Calculations on the metathesis reaction TaCl5 + Al(C2H5)3 → Ta(C2H5)Cl4 + Al(C2H5)2Cl in the gas phase with ωB97M-V//ωB97X-D3(BJ) yield a Eckart tunneling factor at the highest transition state (100 °C) of 1, a Eckart tunneling factor at the highest transition state (200 °C) of 1, a Eckart tunneling factor at the highest transition state (300 °C) of 1 and a Eckart tunneling factor at the highest transition state (400 °C) of 1.
With ωB97M-V//ωB97X-D3(BJ), we obtain for the gas-phase abstraction Cu(dmap)2 + H → Cu(CH3N(CH3)CHCH(CH3)O)(dmap) + H2 (dmap: 1-dimethylamino-2-propoxide) a Eckart tunneling factor at the highest transition state (100 °C) of 1.2, a Eckart tunneling factor at the highest transition state (200 °C) of 1.1, a Eckart tunneling factor at the highest transition state (300 °C) of 1.1 and a Eckart tunneling factor at the highest transition state (400 °C) of 1.1.
With ωB97M-V//ωB97X-D3(BJ), we obtain for the gas-phase abstraction Ir(MeCp)(chd) + NH2 → Ir(cyclo[C(CH2)CHCHCHCH])(chd) + NH3 (chd: 1,3-cyclohexadiene) a Eckart tunneling factor at the highest transition state (100 °C) of 8.6, a Eckart tunneling factor at the highest transition state (200 °C) of 3.7, a Eckart tunneling factor at the highest transition state (300 °C) of 2.4 and a Eckart tunneling factor at the highest transition state (400 °C) of 1.9.
Calculations on the gas-phase oxidative addition MoCp(CO)(NO) + H2 → MoH2Cp(CO)(NO) with ωB97M-V//ωB97X-D3(BJ) (ωB97X-V for some structures) yield a Eckart tunneling factor at the highest transition state (100 °C, quintet path) of 1.1, a Eckart tunneling factor at the highest transition state (200 °C, quintet path) of 1.1, a Eckart tunneling factor at the highest transition state (300 °C, quintet path) of 1 and a Eckart tunneling factor at the highest transition state (400 °C, quintet path) of 1.